Simulation summary

compound & symmetry & functional & result \\
\hline
Li2TaNbO6 & R3 & DFT-PBEsol & total (electronic + ionic) dielectric constant 40.8 \\
Al6AsP2Sb3 & Cm & DFT-PBEsol & electron effective mass m* 0.13 m₀ \\